Computed values

## monoclinic CdIn₂GeSbAs₃ [Cm, no. 8], uniaxially strained by +1.5% along [010], zero transverse strain
r²SCAN results
average nearest-neighbor distance: 2.561 Å
shortest center-to-vertex distance in the Sb coordination polyhedron: 2.636 Å
d_max from Sb to its first coordination shell: 2.815 Å

## trigonal SnGe₂ [P-3m1, no. 164]
DFT-LDA results
theoretical energy band gap: 0.00 eV

## tetragonal La₄Pd₃O₈ [I4/mmm, no. 139], -0.8% isotropic strain within the (001) plane
MACE-MPA-0 (machine-learned potential) results
volume: 14.9 Å³ per atom

## tetragonal WNi₆Sn [P4/mmm, no. 123]
HSE results
remark: without LO-TO splitting
highest optical phonon frequency at Γ: 267 1/cm

## trigonal BaSr₂Sb₂ [P-3m1, no. 164]
LDA+SOC results
remark: doubtful: it includes the strain energy of another functional's geometry
heat of formation: -1.07 eV/atom

## Cu4TiTe4 [I-42m], -0.75% uniaxial strain along [110]
r²SCAN results
static k value: 12.7

## Pb4SSe3 [R-3m]
GGA-PBEsol results
lowest ω_opt(Γ) (< 0 if imaginary): 38.62 1/cm

## hexagonal MgPtP [P-6m2, no. 187]
HSE results
density of electronic states g(E) within roughly 0.2 eV on either side of the Fermi level: 0.291 states/eV per atom
average electron speed at the Fermi level: 9.737 10⁵ m/s

## chalcopyrite copper gallium telluride
GGA-PBEsol results
modulus of rigidity (Hill average): 26.59 GPa
VRH-averaged elastic modulus E: 68.89 GPa
elastic stiffness coefficient c11: 79.19 GPa
elastic stiffness coefficient c12: 44.89 GPa
elastic stiffness coefficient c13: 44.66 GPa
elastic stiffness coefficient c33: 78.73 GPa
observed: Young's modulus = 60.4 GPa (chalcopyrite, ultrasound)

## trigonal PbBeZn₂S₄ [P3m1, no. 156]
r²SCAN results
heat of formation: -0.82 eV/atom

## CaPtLi2 [P4/mmm]
optPBE-vdW results
volume: 19.7 Å³ per atom

## Re2MoS3Se2Te [Cm]
GW (G0W0 from r2SCAN) results
theoretical energy band gap: 0.43 eV

## trigonal Ti₆N [P-31m, no. 162], +1% isotropic strain within the (0001) plane
GGA-PBEsol results
lowest ω_opt(Γ) (< 0 if imaginary): 159.6 1/cm

## tetragonal LaTi₂Ir₂ [I4/mmm, no. 139]
MS2 results
volume: 19.7 Å³ per atom

## KCdBiCl6 [P312]
HSE results
electron effective mass m*: 1.06 mₑ

## 1T-titanium disulfide, under +2.4% shear between [1-100] and [11-20]
r2SCAN+rVV10 results
density of electronic states g(E) within roughly 0.2 eV on either side of the Fermi level: 0.071 states/eV per atom
energy relative to the unstrained structure: 2.147 meV/atom
shearing stress: 1.475 GPa

## monoclinic SrZrBi₂O₈ [C2/m, no. 12]
SevenNet-l3i5 (machine-learned potential) results
remark: without LO-TO splitting
highest optical phonon frequency at Γ: 669 1/cm

## rhombohedral Ba₂IrCu [R3m, no. 160], +1.5% isotropic strain within the (0001) plane
DFT-LDA results
density of electronic states g(E) within roughly 0.2 eV on either side of the Fermi level: 0.393 states/eV per atom
average electron speed at the Fermi level: 2.888 10⁵ m/s
energy relative to the unstrained structure: 4.170 meV/atom
mean in-plane stress σ_∥ (positive = tensile): 1.595 GPa

## tetragonal Hf₅BN₄ [I4/m, no. 87], 6 GPa
HSEsol results
volume: 11.5 Å³ per atom

## rhombohedral NaLaSe₂ [R-3m, no. 166]
HSE06@PBE results
theoretical smallest direct gap: 3.530 eV

## monoclinic ZnHg₃Se₄ [Cm, no. 8]
GGA-PBEsol results
transverse wave speed c_T in a polycrystalline solid: 1.461 km/s
Debye characteristic temperature from elastic data: 163.0 K

## Ge5HfN8 [R-3m]
GGA-PBEsol results
Debye characteristic temperature from elastic data: 648.0 K

## γ-copper(I) bromide [F-43m, no. 216], 1 GPa
GFN1-xTB (tight binding) results
theoretical smallest direct gap: 2.203 eV
observed: CuBr (zinc blende, F-43m) at ambient pressure: band gap = 2.91 eV (300 K)

## monoclinic SnSi₂Ge₂ [Cm, no. 8], 1.5 GPa
GFN1-xTB (tight binding) results
remark: without LO-TO splitting
highest optical phonon frequency at Γ: 386 1/cm

## tetragonal MgSnZn₂Te₄ [I-4, no. 82]
GGA-PBEsol results
volume: 32.9 Å³ per atom

## tetragonal AgGaSe₂ (AGSe) [P-4m2, no. 115]
r2SCAN+D3(BJ)-ATM results
theoretical smallest direct gap: 0.390 eV
observed: AgGaSe2 (chalcopyrite, I-42d): band gap = 1.8 eV (298 K, direct)

## rhombohedral SrPbS₂ [R-3m, no. 166]
GGA-PBEsol results
heat of formation: -1.36 eV/atom

## monoclinic Pb₃SnSe₂S₂ [C2/m, no. 12]
PET-OMat-S (machine-learned potential) results
modulus of rigidity (Hill average): 23.99 GPa
VRH-averaged elastic modulus E: 61.73 GPa
highest Γ-point phonon frequency of the simulation cell: 188.4 1/cm
ΔE_mix vs. C2/m Pb₃SnS₄ and C2/m Pb₃SnSe₄: 7.931 meV/atom
Poisson's ratio (Voigt–Reuss–Hill average): 0.287
polycrystalline P-wave velocity: 3.352 km/s

## rhombohedral HgCd₅S₄Te₂ [R3, no. 146]
GGA-PBEsol results
volume: 27.7 Å³ per atom

## cubic Ta₃Ru [Fm-3m, no. 225], fixed Ta₃Nb cell
GGA-PBEsol results
density of electronic states g(E) within roughly 0.2 eV on either side of the Fermi level: 0.673 states/eV per atom
average electron speed at the Fermi level: 4.693 10⁵ m/s
direction-averaged ω_p: 5.446 eV
ρ × λ (directional average): 10.53 10⁻¹⁶ Ω m²

## tetragonal InZn₂ [I4/mmm, no. 139]
HSE results
remark: doubtful: it includes the strain energy of another functional's geometry
heat of formation: 0.11 eV/atom

## tetragonal Zr₃Se₂ [I4/mmm, no. 139]
rVV10 results
bulk modulus B_0: 62 GPa